Computed values

formula; space group; system; theory; remark; result
bare tetragonal SrTiO3(001), TiO2-ended; -; ordered monolayer of the sulfonic acid C6H6O3S (R-SO3H → RSO3* + H*, R = phenyl, H* on a surface anion), 2.2 molecules/nm², 2 per cell; rev-vdW-DF2; "this kind of calculation missed its lab check; such changes were mostly too negative"; work function shift relative to the uncoated surface, from the vacuum potential step in the absence of band bending 0.55 eV
monoclinic hafnium(IV) oxide; P21/c; N on the O site adjacent to S on the O site, 0 charge state, spin-1/2, at O sites with 4 and 3 Hf neighbors at average distances of 2.20 and 2.08 Å respectively, near-C1 symmetry; DFT-HSE06; this charge is never the stable one; "sum of Hf atomic spin populations 0.04 electrons; sum of N atomic spin populations 0.45 electrons; sum of O atomic spin populations 0.13 electrons; sum of S atomic spin populations 0.38 electrons"
amorphous Ga-Zn-O with Ga:Zn = 1:2; -; "Ga atom (bonded to 4 O; 2.56 Å from the defect) at interstitial H (charge -1; as a hydroxyl; nearest metals Zn at 2.4 Å, Ga at 2.6 Å, Zn at 2.6 Å, Ga at 2.6 Å and Zn at 3.0 Å)"; DFT-r2SCAN; "such values missed their lab check; a learned potential made the glass; metals trap two of the electrons, and in HSE06 such forms are almost never as stable as charge +1"; "⁷¹Ga C_Q 17.2 MHz; electric-field-gradient (EFG) asymmetry η 0.50"
GaN(0001), with OH on three in four of the top Ga atoms and H2O on the rest, after replacing 8.6 OH per nm² by Br; -; 1.05 nm² cell; r2SCAN+rVV10; "a rebuilt layer, which a real surface needn't reach; the polar slab has an unscreened field; the starting surface has a lower form"; "mean Bader charge before the modification, lifted surface Ga bonded to 2 Br of the added atoms 1.74 e; mean q_Bader(Ga) after modification, lifted surface Ga bonded to 2 added Br atoms 1.70 e"
gaseous ZnHEt; -; name: ethylhydridozinc; G0W0@ωB97X-D3(BJ)//ωB97X-D3(BJ); -; ionisation energy of occupied level 1, counted from the highest, degenerate levels grouped 9.5 eV
hexagonal lanthanum sesquioxide; -; Si on the La site, μ_tot(q = 0) = 1 μB, μ_tot(q = -1) = 0 μB, q = 0 in a metastable atomic configuration; DFT-r2SCAN; "one charge is never the lowest (negative U); such values missed their lab check"; "reorganization energy in charge state 0, from the optimized geometry of charge state -1 1.28 eV; Huang–Rhys factor in charge state 0, starting from the geometry of charge state -1 36; effective phonon frequency ħΩ for charge state 0 in the 0/-1 configuration coordinate diagram 31 meV; reorganization energy in charge state -1, from the optimized geometry of charge state 0 1.19 eV; Huang–Rhys factor in charge state -1, starting from the geometry of charge state 0 32; effective phonon frequency ħΩ for charge state -1 in the 0/-1 configuration coordinate diagram 32 meV"
gaseous As(vinyl)3; -; name: trivinylarsine; binary-encounter-Bethe (BEB) theory on Hartree-Fock orbitals with an ωB97M-V threshold; this method missed its lab check; maximum total ionisation cross section by electron impact 18.3 Å²
amorphous In-Ga oxide (In:Ga = 3:1); -; "In atom (bonded to 5 O; 3.42 Å from the defect) at interstitial H (charge +1; as a hydroxyl; nearest metals In at 2.7 Å, In at 2.7 Å, In at 2.8 Å, In at 2.9 Å and In at 3.0 Å)"; HSE06 on r2SCAN geometries; "such values missed their lab check, which had only other elements; a learned potential made the glass; includes a lasting rearrangement of the glass; the sign means little, as η is near 1"; nuclear quadrupole interaction constant C_Q(¹¹⁵In) -150 MHz
unsaturated bond on a Si atom bonded to three other Si atoms, close to the interface of HfO2 on Si(001); -; 0.6 Å into the Si from interface 1, the upper (001) face of Si against HfO2, total charge 0, reaction: Si-H + H′2 → Si-H′ + HH′; HISS; "one path at one site in one model; an end point may not be fully relaxed; the same calculation in HSE06 missed its lab check"; reaction energy, ΔE 0.11 eV
the aqueous equilibrium [Cu(NO3)(H2O)5]⁺ ⇌ [Cu(NO3)(OH)(H2O)3] + H2O + H⁺; -; ligand, in any protonation state: nitrate; PBE0-D3(BJ)/SMD//B3LYP-D4 with 12 explicit outer waters; "the same calculation in ωB97M-V/SMD missed its lab check; the method's mean absolute error on like measurements is 2.2 log units"; ionisation constant pKa at 25 °C 3.6
diantimony tritelluride; -; PKA on the Te sublattice, tetradymite structure, PKA bonded to 3 Sb, 140-atom supercell at 0 K, r2SCAN+rVV10 lattice constants, recoil direction [-0.48 1 -0.52 -0.01], 46° off the nearest bond direction, impact parameter 0.2 Å to the Te atom 4.3 Å ahead; r2SCAN molecular dynamics; "not checked against measurements; from the kinematics of one head-on collision with a free atom"; "kinematic threshold energy E_th of incident Xe ions for any lasting lattice damage 13.7 eV; minimum electron kinetic energy to reach the recoil threshold for any residual lattice damage 526 keV"
the reaction CH3CH2OH* → CH3CH2O* + H* on Ir(111) precovered with 1.9 hfac per nm²; -; 1.61 nm² cell, hfac: hexafluoroacetylacetonate; r2SCAN+rVV10//rev-vdW-DF2; not checked against measurements; Δ_rE for separately adsorbed species 0.57 eV
elementary step SiH3N(CH3)2* ⟶ N(CH3)2* + SiH3* on CoSi2(111) (Si termination) precovered with 3.6 CO/nm²; -; lateral cell area: 1.12 nm²; harmonic transition-state theory on RPBE//rev-vdW-DF2; "a lower path may have been missed; may be too fast, as any rise to the separated fragments isn't counted; the reactant is unbound in this method, so this means little"; "log10(k_1/s⁻¹), forward step, T = 200 °C 4.0; log10(k_1/s⁻¹), forward step, T = 300 °C 5.4; log10(k_1/s⁻¹), forward step, T = 400 °C 6.4"
hydroxylated β-Ga2O3(010) surface with 5.8 terminal and 5.8 bridging OH groups per nm²; -; "Ti atom (in C6H18N3Ti; bonded to 3 N, and to 3 O of the surface) of the adsorbed product of the step O-H* + Ti(NMe2)4 → O-Ti(NMe2)3* + HNMe2, areal coverage of 0.73 per square nanometer"; r2SCAN ΔSCF on r2SCAN+rVV10 geometries; "its lab check passed, but had no case like this; its calibration, in a metal, may not carry over; the product may have lower forms; less sure for a transition metal in a compound"; Ti 2p3/2 BE (vs. E_vac of the adsorbate-free surface, one-point calibration to experiment) 461.62 eV
T-phase (P4mm) PbZr0.5Ti0.5O3 (001) layer between two grounded Rh (001) contacts; -; 17 cation planes thick, ending in PbO, ordered alloy, fcc Rh strained to fit the film, single domain, planes counted from the interface that the polarization points away from; r2SCAN+rVV10; "not checked against measurements; the electrode is strained by up to 6.0%; an interface reacted"; "DOS at the Fermi level in cation layer 1 0.12 per eV per cation; DOS at the Fermi level in cation layer 2 0.028 per eV per cation; DOS at the Fermi level in cation layer 3 0.0034 per eV per cation; DOS at the Fermi level in cation layer 4 0.00063 per eV per cation; DOS at the Fermi level in cation layer 5 0.00011 per eV per cation; DOS at the Fermi level in cation layer 6 1.6e-05 per eV per cation"
W(NtBu)2(NMe2)2 adsorbed on Ge(100)-(2×1), with one Cl on each dimer atom; -; non-dissociative adsorption, θ = 0.39 nm⁻²; RPBE-D3//r2SCAN+rVV10; "not checked against measurements; the gap nearly closes, so it's sensitive to the cell and method"; E_slab+ads − E_slab − E_ads,free -0.57 eV
La-doped ferroelectric HfO2 (Pca21, 12.5% cation substitution, 3.12% of O sites vacant for charge compensation) with dopants filling adjacent (001) cation planes one after another; -; zero stress, Hf28La4O62 supercell, single domain, axis 1 ∥ long axis, axis 3 ∥ P (fluorite reference); DFT-PBEsol; "not checked against measurements; the polar phase is strongly distorted"; "C44 70 GPa; C55 65 GPa; C66 87 GPa"
CH4/GaAs(100)(2×2) with As–S dimer termination; -; non-dissociative adsorption, θ = 0.78 nm⁻²; rev-vdW-DF2//r2SCAN+rVV10; not checked against measurements; E_slab+ads − E_slab − E_ads,free -0.17 eV
ordered Hf0.5Zr0.5O2; Pc; La on the Zr site adjacent to Y on the Zr site, polar orthorhombic phase, Hf and Zr in alternate (001) planes, charge 0, atom: Y with 8 O at 2.11 to 3.06 Å, part of the defect; r2SCAN ΔSCF; such values missed their lab check, which had only other elements; "Y 3d core-level shift with respect to Y_Hf in the -1 charge state 0.29 eV; Y 3d initial-state CLS vs. Y_Hf (q = -1) 0.29 eV; final-state contribution to the Y 3d core-level shift relative to Y on the Hf site in charge state -1 0.00 eV"
outward O diffusion at Rh(100); -; 1.7 O nm⁻², initial state: lowest-energy site 2.15–4.3 Å deep, final state: lowest-energy site ≤ 2.15 Å deep; BEEF-vdW on rescaled rev-vdW-DF2 geometries; "not checked against measurements; the saddle leads to a state with a displaced host atom; not the effective barrier, as the route passes a lower minimum that would trap the atom"; energy of the saddle point relative to the starting site, without zero-point energy 1.26 eV
TiC; Fm-3m; Rh on Ti's site; RPBE on r2SCAN geometries; not checked against measurements; defect formation energy of dissolved Rh, chemical potentials fixed by bulk Rh and bulk Ti 3.60 eV
monoclinic zirconium(IV) oxide; P21/c; Hf on the Zr site adjacent to Y on the Zr site, charge +1, spin 1, about C1 symmetry, nucleus: Zr with 7 O at 2.09 to 2.18 Å, 2.18 Å from the atom with the most spin; r2SCAN on HSE06 geometries; -; Voronoi spin population of the atom -0.032 electrons
amorphous SiO2 (4.1 F nm⁻²); -; ligand transfer F* + Zn(CH3)2 → CH3* + ZnF(CH3), which hands CH3 to a top Si atom (originally bonded to 3 O and 1 F), A = 1.45 nm² per surface cell; transition-state theory on HSE06-D3(BJ)//r2SCAN+rVV10; "r2SCAN+rVV10 missed its lab check on barriers; one patch of a glass that a learned potential made; the surface is metastable, as it has a lower form"; "log10 r (r in s⁻¹ per free site) from the gas phase at 1 Torr, 150 °C -13.1; log10 r (r in s⁻¹ per free site) from the gas phase at 1 Torr, 250 °C -10.3; log10 r (r in s⁻¹ per free site) from the gas phase at 1 Torr, 350 °C -8.4; log10 of the kinetic constant in s⁻¹ for the adsorbed molecule passing over the barrier at 150 °C -7.0; log10 of the kinetic constant in s⁻¹ for the adsorbed molecule passing over the barrier at 250 °C -3.5; log10 of the kinetic constant in s⁻¹ for the adsorbed molecule passing over the barrier at 350 °C -1.0"
amorphous In-Ga-O with In:Ga = 1:1; -; "O atom (bonded to 1 In and 2 Ga; 2.74 Å from the defect) at an O vacancy holding one H (charge -1; as H on metal; the missing O was bonded to 2 In and 2 Ga; nearest metals Ga at 2.3 Å, In at 2.3 Å, Ga at 2.5 Å, In at 2.7 Å and Ga at 2.8 Å)"; HSE06 on r2SCAN geometries; "such values missed their lab check; a learned potential made the glass; it may ionize in a larger cell; metals trap two of the electrons, and in HSE06 such forms are almost never as stable as charge +1"; C_Q (e²qQ/h) of ¹⁷O 6.61 MHz